{"compound": "one H2O molecule on free-standing monolayer 1H-MoS2 with two S vacancies, one in each face and as close as they can be", "system": "in its physisorption well", "method": "r2SCAN+rVV10", "remark": "the molecule can also react with the sheet", "smallest separation between hydrogen in the molecule and molybdenum in the sheet [Å]": 3.61, "smallest separation between oxygen in the molecule and sulfur in the sheet [Å]": 3.51, "longest O-H bond length in the molecule [Å]": 0.966, "maximum displacement d_max of any atom in the sheet [Å]": 0.01, "net magnetic moment [Bohr magnetons]": 0.00}